Calculated properties

## Ga2NP (P-4m2)
DFT-HSE06 results
calculated direct band gap: 0.328 eV

## Y3TiO6 (P-62m)
WC results
total magnetic moment per atom: 0.1 μB/atom

## CuBiNF (P3m1)
BLYP results
frequency of the lowest Γ-point optical mode (negative values denote imaginary frequencies): -61.65 1/cm

## wurtzite AlN (P63mc), -1.5% biaxial strain in the (11-20) plane
DFT-PBE results
frequency of the lowest Γ-point optical mode (negative values denote imaginary frequencies): 236.6 1/cm
mean high-frequency relative permittivity: 4.505
mean long-wavelength refractive index: 2.123
experimental value: unstrained AlN (P63mc): electronic permittivity = 4.6; unstrained AlN (wurtzite, P63mc): refractive index = 2.2 (300 K)

## Ti5RuAl10 (P4mm)
TPSS results
density of states within about 0.4 eV of the Fermi energy: 0.532 states/eV per atom

## CdZn9 (Amm2), under an applied pressure of 10 GPa
DFT-r2SCAN results
d_max from Cd to its first coordination shell: 2.851 Å
relative volume variation: -8.766 %

## SrPd2As2 (I4/mmm), under an applied pressure of 8 GPa
DFT-PBE results
remark: without LO-TO splitting
highest-frequency Γ mode without LO–TO splitting: 248 1/cm

## YScInN3 (Imm2)
DFT (LDA) results
calculated bandgap energy: 1.1 eV